Calculations on an In atom (bonded to 4 O; 3.60 Å from the defect) at interstitial H (charge -1; as a hydroxyl; nearest metals Zn at 2.6 Å, Zn at 2.6 Å, In at 2.7 Å, In at 2.7 Å and Zn at 3.0 Å) in amorphous In-Zn oxide (In:Zn = 1:1) with r2SCAN (remark: not checked against measurements; a learned potential made the glass; it may ionize in a larger cell; metals trap two of the electrons, and in HSE06 such forms are almost never as stable as charge +1; includes a lasting rearrangement of the glass; without the cell's charged background, about 0.2 eV higher per unit of positive charge; with the core hole its sign may differ) yield an initial-state In 1s binding energy relative to the average for indium in the defect-free film of 0.13 eV and an initial-state ΔBE(In 1s) vs. the same atom without the defect of 0.13 eV.

With PBEsol + spin-orbit coupling + Landauer transport, we obtain for Ti solute at the Σ9 (221)[1-10] STGB in fcc Ir (replacing Ir, 1.13 solute atoms per nm²) (remark: the same calculation in r2SCAN missed its lab check on pure metals' clean boundaries; may not be converged) an additional specific resistance due to the solute of 0.072 fΩ m², a specific resistance of 0.743 fΩ m², a mean probability of electron backscattering at the interface of 58.2 % and a Landauer conductance per unit cross-sectional area of 0.7829 ×10¹⁵ S/m².

With r2SCAN, we obtain for a Zn atom (bonded to 4 O; 3.60 Å from the defect) at interstitial H (charge +1; as a hydroxyl; nearest metals Zn at 2.5 Å, Ga at 2.5 Å, Zn at 2.6 Å, Zn at 2.9 Å and Zn at 3.1 Å) in amorphous GaZnO_x (Ga/Zn = 1/2) (remark: such values missed their lab check; a learned potential made the glass) a ⁶⁷Zn NMR quadrupolar coupling parameter C_Q of 17.5 MHz and a quadrupolar asymmetry parameter ηQ of 0.66.

With RPBE + transition-state theory with r2SCAN vibrations, we obtain for the silicon vacancy on the (103)-oriented surface of C11b-structured MoSi2 with both Mo and Si in the terminating layer (unreconstructed surface) (remark: the same calculation in r2SCAN missed its lab check on pure metals' adatoms; this ideal face wouldn't be stable in equilibrium; may not be converged with the cell's size) a log10 of the mass-transfer surface diffusivity δs·Ds in cm^3/s along [010] at 100 °C, stoichiometric composition of -39.4, a log10 of the mass-transfer surface diffusivity δs·Ds in cm^3/s along [010] at 300 °C, stoichiometric composition of -29.2 and a log10 of the mass-transfer surface diffusivity δs·Ds in cm^3/s along [010] at 400 °C, stoichiometric composition of -26.4.

With HSE06 on r2SCAN geometries, we obtain for an O atom (bonded to 1 In, 1 Ga and 1 Zn at 1.83 to 2.24 Å) in amorphous In-Ga-Zn oxide (In:Ga:Zn = 1:3:2) (defect-free, quenched sample 8) (remark: such values missed their lab check; a learned potential made the glass) a ¹⁷O quadrupole coupling constant (C_Q) of -5.35 MHz.

Calculations on the H_i-Ga_Al complex in 2H-AlN (charge 0, spin 1/2, about Cs symmetry, nucleus: Al with 4 N at 1.88 to 1.90 Å, 3.97 Å from the atom with the most spin, mean of 2 alike) with r2SCAN on HSE06 geometries (remark: this charge is never the stable one; the isotropic part lacks core polarization) yield a ²⁷Al isotropic hyperfine coupling constant of 26.3 MHz and a b(²⁷Al) = (A∥ − A_iso)/2 of 2.72 MHz.

Calculations on CH3CH(CH3)OH on the (110) surface of molybdenum precovered with 5.3 bromine atoms per nm² (lateral cell area: 1.12 nm²) with optB88-vdW//rev-vdW-DF2 (remark: the same calculation in rev-vdW-DF2 missed its lab check on clean surfaces; the layer rearranges into a higher form than its reference, and a lower one may exist) yield an adsorption energy, with more negative values meaning stronger binding of -0.89 eV and an adsorption energy penalty vs. the clean surface (positive = weaker binding) of 0.19 eV.

With r2SCAN on HSE06 geometries, we obtain for the Y_La-N_O complex in hexagonal La2O3 (charge 0, spin 1/2, on the O site with 6 La at a mean 2.73 Å, about Cs symmetry, nucleus: La with 6 O at 2.35 to 2.73 Å and 1 N at 2.87 Å, 2.87 Å from the atom with the most spin) (remark: the isotropic part lacks core polarization) an isotropic part of the ¹³⁹La hyperfine tensor of -15.3 MHz and an anisotropic ¹³⁹La hyperfine coupling constant b (A∥ = a + 2b) of 2.77 MHz.

With HSE06 on r2SCAN+rVV10 geometries, we obtain for wurtzite ZnO with Be on 25% of the cation sites ((0001) film at 0% biaxial strain, one quasi-random Zn36Be12O48 cell, uniform polarization reversal through the layered hexagonal structure) a calculated band gap (at the transition state) of 3.51 eV.

With r2SCAN, we obtain for GaSb in No. 216 (shear plane (111), shear direction [1-10], remaining stresses zero) a strain along the plane normal under 1.4% shear of 0.0 %, a strain along the plane normal under 3.5% shear of 0.0 %, a strain along the plane normal under 7% shear of 0.1 %, a strain along the plane normal under 10.5% shear of 0.3 %, a strain along the plane normal under 14% shear of 0.4 % and a strain along the plane normal under 17.5% shear of 0.5 %.

Calculations on the etch step (*N)SiF3 + H2O(g) → *NH + SiF3(OH)(g) (H2O breaking the last Si-N back bond; once the site has reacted with 2 HF) on (0001) surface of β-Si3N4 terminated by F (6.0 nm⁻²) and NH (6.0 nm⁻²) (1.50 nm² slab model) with HSE06-D3(BJ)//r2SCAN+rVV10 with a ωB97M-V cluster correction (remark: r2SCAN+rVV10 missed its lab check on barriers) yield an E_act (adsorbed reactants → TS) of 1.58 eV, a barrier height relative to the separated reactants of 1.15 eV and an Ea,rev (from adsorbed products) of 1.86 eV.

With HSE06-D3(BJ)//r2SCAN+rVV10 with a ωB97M-V cluster correction, we obtain for the etch step (*Ge)(*GeH)(*Si)Si(OH) + HF(g) + HF(g) → (*Ge)(*Si)SiF(OH) + *GeH2 + HF(g) (HF breaking the Si-Ge dimer bond, with a second HF as the proton's relay) on OH/H-terminated Si0.5Ge0.5(100) (OH on Si and H on Ge in each dimer, alternating sides of the row) (scission of the 2.46 Å bond at the Si center initially coordinated by one O (1.66 Å), one Si (2.36 Å) and two Ge (2.40, 2.46 Å), 1.22 nm² cell) (remark: not checked against measurements; one random arrangement of the alloy) an E_coads (both molecules before reaction, negative when bound) of -1.31 eV.

With r2SCAN+rVV10, we obtain for wurtzite AlN alloyed with B and Gd at 4.17% and 4.17% of the cation sites, respectively (stress-free, one Al44B2Gd2N48 SQS, homogeneous ferroelectric reversal along the path through the layered-hexagonal nonpolar reference) (remark: not checked against measurements) an energy barrier for polarization reversal of 273.7 meV per formula unit and an energy difference between the reversed and initial states at fixed dopant positions of -7.2 meV per formula unit.

With r2SCAN on HSE06 geometries, we obtain for the H_i-Zn_Al complex in alpha-Al2O3 in No. 167 (charge -1, spin 1/2, about C3 symmetry, nucleus: O with 4 Al at 1.88 to 1.99 Å and 1 H at 2.04 Å, 2.04 Å from the atom with the most spin, mean of 3 alike) (remark: this charge is never the stable one; in a test radical the isotropic part was over 25% off the all-electron value) an isotropic hyperfine parameter a for ¹⁷O of -40.6 MHz and an electron–nuclear dipolar coupling constant T for ¹⁷O (A∥ = A_iso + 2T) of -9.40 MHz.

With r2SCAN, we obtain for an added Sn atom in a-NbN (inserted into the largest voids, then relaxed, average over sites) (remark: not checked against measurements; a learned potential made the glass; an estimate, as the glass settled further at some sites; the glass settled further at some sites) an insertion energy relative to bulk Sn of 2.04 eV.

Calculations on Ni on Hf's site in HfSiO4 in I41/amd (net spin 2 μB at charge 0 and 3 μB at charge -1) with HISS yield a configuration-coordinate difference ΔQ between the q = 0 and q = -1 equilibrium geometries of 7.10 amu^½ Å and a largest atom displacement on changing charge state, 0/-1 of 1.01 Å.

Calculations on gaseous SiF3(dmae) (name: (2-dimethylaminoethoxy)trifluorosilane) with G0W0@ωB97X-D3(BJ)//ωB97X-D3(BJ) yield a binding energy of occupied level 7 counted down from the HOMO, degenerate levels counted once of 14.0 eV, a binding energy of occupied level 8 counted down from the HOMO, degenerate levels counted once of 14.3 eV, a binding energy of occupied level 9 counted down from the HOMO, degenerate levels counted once of 14.9 eV, a binding energy of occupied level 10 counted down from the HOMO, degenerate levels counted once of 15.1 eV, a binding energy of occupied level 11 counted down from the HOMO, degenerate levels counted once of 15.4 eV and a binding energy of occupied level 12 counted down from the HOMO, degenerate levels counted once of 15.5 eV.

Calculations on the band of the antisymmetric Ge-H stretch of GeH2 bonded to Ge (mixed with the antisymmetric Ge-H stretch of GeH2 bonded to two Ge; one mode per cell) at the reacting site after the step Ge2H6(g) → Ge2H5* + H* (at the two atoms of one dimer (bare Ge and bare Ge)) on pristine Si(001)(2×1) (A_cell = 2.4 nm²) with r2SCAN+rVV10 (remark: the product may have lower forms) yield an ω_harm of 2139 cm⁻¹, an anharmonic wavenumber estimated from a Morse potential of 2059 cm⁻¹ and an ω_harm (D in place of H) of 1525 cm⁻¹.

With r2SCAN, we obtain for Ni interstitial at an a-type TED in SiC in No. 186 (4H crystal, dislocation running along [0001], b = 1/3⟨11-20⟩, plane of glide (1-100), energetically preferred core of those found, line coverage of one defect per 10.1 Å) (remark: this method missed its lab check in Si; the clean core has a lower form, which was corrected for; may not be converged with the cell's size; a better reconstructed core would probably bind less) a binding energy to the dislocation (positive = attractive) at a Fermi level 0.69 eV above the VBM of 6.63 eV and a binding energy to the dislocation (positive = attractive) at a Fermi level 1.38 eV above the VBM of 6.71 eV.

Calculations on the reaction in water of the HF2⁻ anion with the silicon nitride model compound SiF3-N(SiH3)2 to break the Si–N bond (4 extra explicit H2O, [etchant] = 1 M, associative pathway) with LC-ωPBE-D3(BJ)/SMD//B3LYP-D4 (remark: this method missed its lab check) yield a G_rel of the reactant complex (RC) at 25 °C, with the infinitely separated reactants set to zero of 25.4 kJ/mol, a ΔG‡(TS1) vs. separated reactants (Si–F formation, 25 °C) of 28.1 kJ/mol, a G_rel of the 1st intermediate (adduct, T = 25 °C, referenced to separated reactants) of -20.2 kJ/mol, a Gibbs free energy of TS2 (Si–F bond formation with H transfer) relative to the separated reactants at 25 °C of 12.4 kJ/mol, a ΔG(separated reactants → adduct Int2) at 25 °C of -12.0 kJ/mol and a Gibbs energy ΔG of transition state 3 (involving 2 hydrogen transfers) at 25 °C referenced to the reactants at infinite separation of -2.3 kJ/mol.

With HSE06 on r2SCAN geometries, we obtain for an H atom (neighbours In at 1.91 Å (which has 5 O), In at 2.08 Å (5 O), In at 2.37 Å (5 O); nearest O at 2.55 and 2.64 Å; H at 2.30 Å) at an O vacancy holding two H (charge 0; as two H on metals; the missing O was bonded to 3 In and 1 Zn; nearest metals In at 2.1 Å, In at 2.1 Å, Zn at 2.3 Å, In at 2.5 Å and Zn at 2.9 Å) in amorphous In-Ga-Zn-O (In:Ga:Zn = 3:1:1) (remark: such values missed their lab check, which had only other elements; a learned potential made the glass) a ²H C_Q of 0.050 MHz and a quadrupolar asymmetry parameter ηQ of 0.30.

With r2SCAN, we obtain for a Zn atom (bonded to 4 O; 3.74 Å from the defect) at an O vacancy (charge +2; the missing O was bonded to 3 Ga; nearest metals Ga at 1.7 Å, Ga at 1.9 Å, Ga at 2.5 Å, Ga at 3.3 Å and Zn at 3.3 Å) in amorphous GaZnO_x (Ga/Zn = 2/1) (remark: such values missed their lab check; a learned potential made the glass; includes a lasting rearrangement of the glass; the sign means little, as η is near 1) a ⁶⁷Zn NMR quadrupolar coupling parameter C_Q of 18.8 MHz and a quadrupolar asymmetry parameter ηQ of 0.97.

With RPBE, we obtain for a near-interface Si-O bond (regular, non-defective) in the SiO2/Si0.5Ge0.5(001) stack, Si0.5Ge0.5 strained to Si (0.8 Å into the amorphous SiO2 from interface 1, total charge 0, reaction: Si-O + H2 → Si-H + H-O) (remark: one path at one site in one model; not checked against measurements) an EIS − E(site⁰) − E(H2, gas) of 0.15 eV, a saddle-point energy relative to the neutral site and H2 at infinite separation of 3.18 eV and an EFS relative to neutral site + H2(g) of 2.54 eV.

Calculations on randomly distributed In_Cu substitutional defects in Cu in No. 225 (defect-to-lattice-site ratio 25.0:100) with PBEsol (remark: the lattice partly rebuilt itself on relaxing; a cell changed shape, which a film might not allow) yield a Fermi-level DOS per atom of 0.31 states/(eV atom).

Calculations on a freestanding 2H-phase WS2 monolayer with one S atom replaced by F under 2% in-plane biaxial compression with HSE06 yield a most positive stable charge state of 1 e and a minimum stable charge state of -1 e.

With DD-PBE0 on HSE06 geometries, we obtain for the V_O-Ca_Hf complex in monoclinic HfO2 (charge -1, spin 1/2, on the O site with 3 Hf at a mean 2.08 Å, about C1 symmetry, nucleus: O with 3 Hf at 2.06 to 2.11 Å, 2.11 Å from the atom with the most spin) (remark: the sign means little, as η is near 1) an electric quadrupole interaction constant eQV_zz/h of O-17 of -1.24 MHz.

With r2SCAN on r2SCAN+rVV10 geometries, we obtain for a surface Ta atom (bonded to 5 N, and to O of the adsorbate; 0.6 Å below the adsorbate-free surface's top heavy atom; one of 4 alike) beside intact adsorbed dicobalt hexacarbonyl tert-butylacetylene on clean cubic TaN(100) in a distorted geometry (areal coverage of 0.65 per square nanometer) (remark: the thin slab distorts; the surface is metastable, as it has a lower form; a lower magnetic state wasn't used; partly dissociated, with a bond stretched by over 18%) a Q_Bader of Ta (ground state) of 2.01 e, a Ta Bader charge (core-hole state, incl. hole charge) of 1.51 e and a peak-to-peak variation of the initial-state tantalum 4f7/2 shift among like atoms of 0.09 eV.

With LAK on r2SCAN geometries, we obtain for an O atom (bonded to 2 In and 2 Zn; 3.82 Å from the defect) at an O vacancy (charge +2; the missing O was bonded to 2 In, 1 Ga and 1 Zn; nearest metals Ga at 1.6 Å, Zn at 1.9 Å, In at 2.5 Å, In at 2.7 Å and In at 3.3 Å) in amorphous In-Ga-Zn-O (In:Ga:Zn = 2:1:2) (remark: such values missed their lab check; a learned potential made the glass; includes a lasting rearrangement of the glass) a ¹⁷O quadrupole coupling constant (C_Q) of -3.26 MHz.

With r2SCAN, we obtain for an O atom (bonded to 3 In and 1 Ga; to 2 In and 1 Ga without the defect; 3.74 Å from the defect) at an O vacancy (charge 0; the missing O was bonded to 2 In, 1 Ga and 1 Zn; nearest metals Zn at 1.6 Å, Ga at 1.7 Å, In at 2.4 Å, In at 2.6 Å and In at 3.5 Å) in amorphous In-Ga-Zn-O (In:Ga:Zn = 2:3:1) (remark: not checked against measurements; a learned potential made the glass; with the core hole its sign may differ) an initial-state O 1s binding energy relative to the average for oxygen in the defect-free film of 0.56 eV and an initial-state ΔBE(O 1s) vs. the same atom without the defect of 0.20 eV.

Calculations on the reaction Ge-S + H2S → Ge-SH + H-S of one molecule with one Ge-S bond in GeS2 (amorphous) (for one 2.15 Å Ge–S bond chosen for its low-energy transition state, attacked Ge coordinated by 3 S, leaving S by 2 Ge, Ge–S–Ge angle 105°) with PBE0-D3(BJ) on r2SCAN+rVV10 geometries (remark: the same calculation in r2SCAN+rVV10 missed its lab check on reaction energies; a learned potential made the glass; the attacked bond doesn't fully break) yield a ΔE_rxn (vs. free molecule + empty glass, negative = favourable) of -1.04 eV.

With r2SCAN, we obtain for a self-supporting film (orientation (112), thickness 0.7 nm) of Al3Hf in No. 139 (D0₂₂ structure, 3 atomic layers, 300 K, current along [11-1], by projection on atomic spheres) a G_layer/G_total (ballistic, layer 1 from the top, Al/Hf) of 40.2 % and a G_layer/G_total (ballistic, layer 2 from the top, Al/Hf) of 19.6 %.

Calculations on an O atom (bonded to 2 In and 1 Zn at 1.93 to 2.10 Å) in amorphous In-Zn oxide (In:Zn = 1:3) (defect-free, quenched sample 5) with HSE06 on r2SCAN geometries (remark: such values missed their lab check; a learned potential made the glass) yield a ¹⁷O quadrupole coupling constant (C_Q) of 5.70 MHz.